When p-type carriers in CAS2 in P21, no. 4 is calculated with HSE06 with spin–orbit coupling (remark: The holes are so heavy that they may hop rather than move in bands, which the calculation assumes), the Seebeck coefficient at 600 K and a carrier concentration of 1e+18 cm⁻³ is 758 uV/K, the Seebeck coefficient at 600 K and a carrier concentration of 1e+19 cm⁻³ is 560 uV/K, the Seebeck coefficient at 600 K and a carrier concentration of 1e+20 cm⁻³ is 362 uV/K and the Seebeck coefficient at 600 K and a carrier concentration of 1e+21 cm⁻³ is 168 uV/K.